Computed values

r2SCAN+rVV10 predicts that the reaction N-SiH2(NEt2)* + NH2 → N-SiH(NH2)(NEt2)* + H (ligand's substitution by a radical; following N-H* + SiH2(NEt2)2 → N-SiH2(NEt2)* + HNEt2; the grafted Si is bonded to one NH of the surface) on β-Si3N4(0001) with mixed NH2 (6.0 per nm²) and NH (6.0 per nm²) termination (periodic surface cell, 1.50 nm²) has a product-state bond length of the newly formed Si–N bond of 1.73 angstrom.